DFT results

compound; case; theory; remark; harmonic free energy of adsorption at 10 Pa (200 °C) [eV]; harmonic free energy of adsorption at 10 Pa (300 °C) [eV]; harmonic free energy of adsorption at 10 Pa (400 °C) [eV]
Al(N(CH3)2)2Cp adsorbed on Al-terminated Al3Ti(110); -; optB88-vdW//rev-vdW-DF2; the same calculation in rev-vdW-DF2 missed its lab check on binding energies; -1.03; -0.69; -0.35
CpH adsorbed on Si-terminated Mo3Si(110); -; r²SCAN+rVV10//rev-vdW-DF2; the same calculation in rev-vdW-DF2 missed its lab check on binding energies; -0.02; 0.27; 0.55
SiBr4 adsorbed on Si-terminated ZrSi2(021) (axes c < a < b); -; r²SCAN+rVV10//rev-vdW-DF2; the same calculation in rev-vdW-DF2 missed its lab check on binding energies; 0.78; 1.03; 1.27
CH3NH2 on the mixed aluminum/nickel-terminated NiAl (110) surface; -; RPBE//rev-vdW-DF2; the same calculation in rev-vdW-DF2 missed its lab check on binding energies; 0.73; 0.97; 1.21
ZnF2 on Rh(111); -; r²SCAN+rVV10//rev-vdW-DF2; "the same calculation in rev-vdW-DF2 missed its lab check on binding energies; some starts fell apart, so it may be short-lived; the slab's lower magnetic state isn't used"; -0.62; -0.41; -0.21
Hacac adsorbed on Si-terminated PtSi(011) (axes b < a < c); Hacac: acetylacetone (enol); rev-vdW-DF2; this method missed its lab check on binding energies; -0.51; -0.21; 0.08
PH3 on the mixed nickel/silicon-terminated NiSi (111) surface; -; rev-vdW-DF2; this method missed its lab check on binding energies; 0.37; 0.60; 0.83
surface-bound CH3OH on silicon-terminated tetragonal MoSi2(112); -; optB88-vdW//rev-vdW-DF2; the same calculation in rev-vdW-DF2 missed its lab check on binding energies; 0.50; 0.74; 0.97